Compound & Symmetry & Method & Result \\
\hline
Cu2GeInLa & #129 & DFT-PBEsol & second-order elastic constant C33 134.9 GPa; second-order elastic constant C44 59.41 GPa; Poisson's ratio (Voigt–Reuss–Hill average) 0.275; vL (polycrystal) 4.544 km s⁻¹; speed of sound (shear waves, polycrystal) 2.531 km s⁻¹; ΘD (elastic) 314.3 K \\
PtNi4Cu4 & I4/mmm & DFT-PBEsol & second-order elastic constant C33 266.3 GPa; second-order elastic constant C44 119.7 GPa; Poisson's ratio (Voigt–Reuss–Hill average) 0.335; vL (polycrystal) 5.296 km s⁻¹; speed of sound (shear waves, polycrystal) 2.641 km s⁻¹; ΘD (elastic) 393.1 K \\
Cu2MgPtSc4 & #166 & DFT-PBEsol & second-order elastic constant C33 149.9 GPa; second-order elastic constant C44 29.31 GPa; Poisson's ratio (Voigt–Reuss–Hill average) 0.325; vL (polycrystal) 4.736 km s⁻¹; speed of sound (shear waves, polycrystal) 2.411 km s⁻¹; ΘD (elastic) 306.7 K \\
Au6NiPd & #139 & DFT-PBEsol & second-order elastic constant C33 198.0 GPa; second-order elastic constant C44 54.86 GPa; Poisson's ratio (Voigt–Reuss–Hill average) 0.424; vL (polycrystal) 3.547 km s⁻¹; speed of sound (shear waves, polycrystal) 1.285 km s⁻¹; ΘD (elastic) 172.9 K \\
MgPd2Zn & P4/mmm & DFT-PBEsol & second-order elastic constant C33 157.3 GPa; second-order elastic constant C44 80.17 GPa; Poisson's ratio (Voigt–Reuss–Hill average) 0.315; vL (polycrystal) 4.906 km s⁻¹; speed of sound (shear waves, polycrystal) 2.551 km s⁻¹; ΘD (elastic) 349.0 K \\
AtCaF & #129 & rVV10 & second-order elastic constant C33 30.71 GPa; second-order elastic constant C44 10.85 GPa; Poisson's ratio (Voigt–Reuss–Hill average) 0.262 \\
Fe4Hf5Ta & #123 & DFT-PBEsol & second-order elastic constant C33 275.1 GPa; second-order elastic constant C44 71.84 GPa; Poisson's ratio (Voigt–Reuss–Hill average) 0.309; vL (polycrystal) 4.545 km s⁻¹; speed of sound (shear waves, polycrystal) 2.388 km s⁻¹; ΘD (elastic) 317.0 K \\
F6MgRa2 & #139 & DFT-PBEsol & second-order elastic constant C33 85.32 GPa; second-order elastic constant C44 36.70 GPa; Poisson's ratio (Voigt–Reuss–Hill average) 0.274; vL (polycrystal) 3.912 km s⁻¹; speed of sound (shear waves, polycrystal) 2.182 km s⁻¹; ΘD (elastic) 290.0 K \\